First-principles data

[r2SCAN+rVV10] hydrogen-covered GaN(000-1), neutral P atom on N's site, 0.75 ML H coverage, 1.05 nm² surface cell: Bader charge of the P atom (in the top atomic layer (a covered site)) = -0.24 e, Bader charge of the P atom (in the top atomic layer (a threefold site)) = -1.03 e, Bader charge of the P atom (in the third atomic layer) = -1.13 e, Bader charge of the P atom (in the fifth atomic layer) = -1.11 e
[HSE06] adjacent substitutional niobium (on the molybdenum site) and phosphorus (on the sulfur site) in free-standing monolayer 2H-MoS2 (remark: such sites, shapes and spins missed their lab check): Bader charge of the P atom (charge -1) = -0.49 e, net spin moment (charge -2) = 0.0 μB, distance from the Nb atom to its nearest neighbour, S (charge -2) = 2.44 Å, Bader charge of the Nb atom (charge -2) = 1.63 e, distance from the P atom to its nearest neighbour, Mo (charge -2) = 2.44 Å, Bader charge of the P atom (charge -2) = -0.57 e